Calculated properties

compound; case; method; E_kin,⊥(CuCl) at t = 15.45 fs [eV]; E_kin,⊥(CuCl) at t = 31.66 fs [eV]; E_kin,⊥(CuCl) at t = 48.14 fs [eV]; E_kin,⊥(CuCl) at t = 68.43 fs [eV]; E_kin,⊥(CuCl) at t = 85.9 fs [eV]; E_kin,⊥(CuCl) at t = 107.22 fs [eV]
initially bare Cu(100), then modified (added Cl: 7.9 per nm²); recoil ejection of CuCl from the surface, kick along the outward normal to the group CuCl as a whole with ligands that it shared with its neighbours, which has 8 Cu-Cu, 1 Cu-Cl and 3 Cl-Cu bonds to the surface and whose Cu lies 1.66 Å below the highest atom, 1.01 nm² cell at 0 K, one trajectory after a recoil of 6.533 eV; r2SCAN molecular dynamics; 5.79; 4.61; 4.03; 3.61; 3.25; 2.80